Computed values

At the rev-vdW-DF2//r2SCAN+rVV10 level, the reaction H2O(g) + Cl* → OH* + HCl(g) (exchange with a surface group; the molecule's H atom bonds to the surface group's Cl atom, and the rest of the molecule stays on the surface) at a surface Ga atom on otherwise unpassivated GaN(10-10) surface (a neighbouring N bears H, 1.32 nm² cell) (remark: not checked against measurements; no saddle was found) shows a forward reaction barrier from the adsorbed state of 2.51 eV. According to r2SCAN+rVV10, the reaction C3H8(g) → CH(CH3)2* + H* (dissociative adsorption; CH(CH3)2 goes to the Al atom and H to the N atom) at two top atoms that face each other across a trough (bare Al and bare N) on clean (10-10) AlN (1.23 nm² cell) (remark: this method missed its lab check on barriers) has a barrier height ΔE‡ referenced to the adsorbed reactant state of 0.57 eV, a saddle-point energy relative to the reactant asymptote of -0.05 eV, a reverse barrier of 1.05 eV and an overall activation energy (maximum energy increase from any state to any later state) of 0.57 eV.